Computed values

| Formula | Symmetry | System | Theory | Remark | Result |
|---|---|---|---|---|---|
| cubic Dy₂O₃ | - | Ga_Dy defect, lattice site of multiplicity 8 and Wyckoff letter a, bonded to 6 O, bond lengths averaging 2.28 Å | r2SCAN with HSE06 band edges | - | zero-phonon energy for hole capture at a centre of charge -2 4.25 eV; reorganization energy for hole capture by the q = -2 defect 1.43 eV; average vibrational quantum for hole capture by a center of charge -2 40 meV; lower-bound Huang-Rhys factor for capture of a hole by the defect with charge -2 36.2; ΔEb (classical, nonradiative hole capture, q = -2) 1.39 eV; emission FWHM at 300 K for hole capture in charge state -2 0.70 eV |
| Sb_Ta in TaSi₂(101̄2) (Si-terminated, site depth 0.8 Å) | - | Sb displaced from the lattice site after relaxation | RPBE on rescaled rev-vdW-DF2 geometries | the same calculation in rev-vdW-DF2 missed its lab check on pure metals; metastable, as the impurity lies lower away from the site; reference state: metastable, as a structure with a displaced host atom lies lower | solute segregation energy (zero at the corresponding site 4.2 Å deep, negative where this site is more stable) -3.38 eV |
| reaction CF₃SH(g) + e⁻ → CF₂SH⁺(g) + F(g) + 2e⁻ | - | parent molecule: trifluoromethanethiol | ωB97M-V//ωB97X-D3(BJ) | not checked against measurements | reaction threshold energy from thermochemistry at 0 K 12.73 eV |
| Zn at the Σ13 (431)[1̄11] STGB in bcc Mo | - | A = 1.01 nm² per solute | r2SCAN meta-GGA | this method missed its lab check | energy change on moving the solute from a substitutional site in bulk Mo to the most stable segregation site -0.43 eV |
| the aqueous cleavage of the Ge-Si bond of GeH(GeH3)2-SiH3 (a cluster model of SiGe) by OH⁻ | - | 3 further explicit waters, etchant at 1 mol/L, direct path with no adduct | r2SCAN-D4/SMD//B3LYP-D4 | this method missed its lab check; the change with temperature is unreliable; ωB97M-V's barriers for Ge and SiGe are far above those from measured etch rates | log10 of the per-bond transition state theory rate in s⁻¹ at 80 °C in 1 M etchant -7.2 |
| Co(0001), with a full layer of H in fcc hollows | - | aniline adsorbed, 0.84 nm² cell | transition-state theory on r2SCAN+rVV10 | not checked against measurements | Arrhenius desorption activation energy of the intact molecule at 250 °C 0.61 eV; log10 of the desorption prefactor of the molecularly adsorbed species in s⁻¹ at 250 °C 16.6; log10 of the rate coefficient for molecular desorption in s⁻¹ at 150 °C 9.3; log10 of the rate coefficient for molecular desorption in s⁻¹ at 250 °C 10.8; log10 of the rate coefficient for molecular desorption in s⁻¹ at 350 °C 11.7; log10 of the rate coefficient for molecular desorption in s⁻¹ at 450 °C 12.3 |
| Se–NH₂ bond cleavage in gas-phase Se(NH₂) | - | - | PBE0-D3(BJ)//ωB97X-D3(BJ) | not checked against measurements | bond dissociation energy at 0 K 2.80 eV |
| wurtzite Al0.83Sc0.17N with Lu on 16.7% of the cation sites | - | stress-free, one quasi-random Al32Sc8Lu8N48 cell | DFT-LDA | - | √(C33^D/ρ) 7.28 km s⁻¹ |
| OsAl | No. 221 | V_Os–F complex, fluorine with 2 Al in its first coordination shell | r2SCAN meta-GGA | rough, from a coarse k-mesh | Ω_rel 2.2 Å3 |
| the gas-phase dissociative electron attachment e⁻ + Si(CH2SiMe3)(OMe)3 → Si(CH2SiMe3)(OMe)2 + OCH3⁻ | - | - | PBE0-D3(BJ)//ωB97X-D3(BJ) | not checked against measurements | reaction threshold energy from thermochemistry at 0 K 3.54 eV |
| polar o-phase (Pca21) ZrO₂ (001) film with 6 layers of metal ions and vacuum on both sides | - | biaxially strained by -3%, positive and negative faces capped with OH⁻ and H⁺ respectively, 1 of each per 25 Å² cell, polar axis [001] | r2SCAN+rVV10 | not checked against measurements | out-of-plane distance between metal-ion layers 1 and 2, numbered from the positively poled face 2.520 Å; out-of-plane distance between metal-ion layers 2 and 3, numbered from the positively poled face 2.592 Å; out-of-plane distance between metal-ion layers 3 and 4, numbered from the positively poled face 2.591 Å; out-of-plane distance between metal-ion layers 4 and 5, numbered from the positively poled face 2.604 Å; out-of-plane distance between metal-ion layers 5 and 6, numbered from the positively poled face 2.580 Å |
| Ru | No. 194 | randomly located oxygen interstitial defects (O_i), defect-to-lattice-site ratio 12.0:100 | DFT (PBEsol) | - | crystal density 11.8 g/cm^3; volume change relative to the perfect crystal with the same number of lattice sites (uncertainty at least 0.5 percentage points) 9.2 % |
| Si(100)-2×1:H, with a single H on every dimer atom | - | reaction RuCp2 → Ru(C5H5)* + C5H5* (with further changes of bonds, opening one of the surface's Si-Si bonds; RuCp2 = bis(cyclopentadienyl)ruthenium), 1.18 nm² surface unit cell, gas-phase pressure of 10 Pa | transition-state theory on r2SCAN+rVV10 | this method missed its lab check on sticking probabilities; a higher saddle may lie on the way; other bonds change too; the saddle covers only part of the step; with estimated vibrations | log₁₀ of the Arrhenius prefactor for the surface reaction starting from the adsorbed state, in s⁻¹, at 250 °C 12.9; lg(k/s⁻¹) for the reaction starting from the adsorbed state, 250 °C -11.1 |
| single Rh atom on freestanding graphene with a divacancy reconstructed into three pentagons and three heptagons | - | - | HSE06+rVV10 on r2SCAN+rVV10 geometries | the same calculation in r2SCAN+rVV10 missed its lab check | binding energy at the global-minimum site with respect to the free atom, positive if bound 2.70 eV; energy at the penetration transition state, referenced to the free atom 1.00 eV; energy change from an adatom on the pristine sheet to the most stable site -1.43 eV; saddle-point energy for permeation through the sheet, relative to an adatom on the pristine sheet 2.27 eV |
| formation of HBr* and Al* from AlBr* and H* on the Al-terminated Al₃Ta (110) facet | - | - | harmonic transition-state theory on r2SCAN+rVV10//rev-vdW-DF2 | the same calculation in rev-vdW-DF2 missed its lab check on barriers; the surface itself rearranges; only an estimate, as no saddle converged | log10(kf/s⁻¹) at 200 °C, per site at unit coverages 2.2; log10(kf/s⁻¹) at 300 °C, per site at unit coverages 4.4; log10(kf/s⁻¹) at 400 °C, per site at unit coverages 6.0 |
| clean W(110) single-crystal surface | - | ordered monolayer of the thiol C12H26S (R-SH → RS* + ½ H2, R = dodecyl), packing density 4.72 molecules/nm², 1 per supercell | rev-vdW-DF2 | this kind of calculation missed its lab check; such changes were mostly too negative | work function difference (coated minus uncoated) -2.28 eV |
| NiCl on the Al/Ni-terminated (110) surface of NiAl | - | - | RPBE//rev-vdW-DF2 | the same calculation in rev-vdW-DF2 missed its lab check | reaction energy of formation from solid nickel, gaseous HCl and gaseous H₂ -0.21 eV |
| chlorine at a Σ3 (112)[11̄0] symmetrical tilt grain boundary in face-centered cubic iridium | - | substitutional solute on the Ir site, 5.52 atoms nm⁻² | r2SCAN meta-GGA | - | nearest-neighbour Cl–Ir spacing (minimum) 2.34 Å; shortest Cl–Cl interatomic distance 2.72 Å; q_Bader(Cl solute) -0.33 e; increase in normal expansion over the pure, solute-free grain boundary 0.14 Å |
| reaction CNH(a) → CN(a) + H(a) on Al-terminated γ-TiAl(110) | - | - | harmonic transition-state theory on RPBE//rev-vdW-DF2 | - | lg(k_fwd/s⁻¹) at 200 °C 4.6; lg(k_fwd/s⁻¹) at 300 °C 6.1; lg(k_fwd/s⁻¹) at 400 °C 7.2; base-10 logarithm of the per-site reverse rate constant in s⁻¹ at 300 °C and unit coverages 3.1 |
| SiBr₂(ads) → SiBr(ads) + Br(ads) on TiSi(210) | - | - | non-spin-polarized r2SCAN+rVV10//rev-vdW-DF2 | the same calculation in rev-vdW-DF2 missed its lab check; these minima needn't be the lowest | forward activation energy from the local minimum immediately preceding the transition state 0.184 eV; reverse reaction barrier, Eb,rev, from the minimum reached by downhill relaxation from the TS to the product side 0.188 eV |
| gaseous RuI4 | - | name: ruthenium tetraiodide | ωB97X-D3(BJ) | - | E_ZPE 0.081 eV; lowest harmonic wavenumber ν̃_min 46 1/cm; highest harmonic frequency ω_max 293 1/cm |
| indium gallium oxide (amorphous, 3 In per 1 Ga) | - | O atom (bonded to 2 In and 1 Ga at 1.94 to 2.12 Å), pristine, quenched model 4 | HSE06 on r2SCAN geometries | such values missed their lab check; a learned potential made the glass | ¹⁷O NMR quadrupolar coupling parameter C_Q 5.02 MHz |
| Ni cluster of 5 atoms on θ-TaN(0001) with the next N layer fully replaced by NH | - | lowest-energy isomer identified, without surface reaction | DFT (PBEsol) | the same calculation in r2SCAN+rVV10 missed its lab check; a much lower form may have been missed; rests on an intact structure that is metastable against reacting with the surface; an idealized termination | average adatom–adatom binding energy per atom of the cluster, isolated-adatom reference (positive = attractive) 0.18 eV; single-atom removal energy, referenced to an isolated adatom on the surface -0.26 eV; energy per atom relative to the bulk metal 2.00 eV; energy released per atom on forming the adsorbed cluster from free gas-phase atoms (positive if exothermic) 3.46 eV; dissociation energy into adsorbed 3-atom and 2-atom clusters 1.76 eV |
| methylated amorphous SiO2 (a model of SiOCH), with 2.8 Si-CH3 and 1.4 OH per nm² | - | reaction O-H* + Ru(EtCp)(dmpd) → O-Ru(EtCp)* + Hdmpd (Ru(EtCp)(dmpd) = (2,4-dimethylpentadienyl)(ethylcyclopentadienyl)ruthenium) at a full inhibitor layer of (dimethylamino)trimethylsilane (bound by SiMe3(NMe2) + H* → SiC3H9* + C2H7N; 0.7 per nm²), 1.45 nm² cell, gas at 10 Pa | transition-state theory on rev-vdW-DF2//r2SCAN+rVV10 | not checked against measurements; from a constrained structure, not a true saddle; one patch of a glass that a learned potential made; the slab may have a lower form; the top may be a constrained point on the way into the layer; with estimated vibrations | Arrhenius activation energy of the surface reaction starting from the adsorbed state at 250 °C 1.75 eV; lg(k/s⁻¹) for the reaction starting from the adsorbed state, 250 °C -3.1; log10 of the back-reaction rate constant in s⁻¹ at 250 °C 4.9; log10 of the reactive sticking coefficient at 250 °C -17.3 |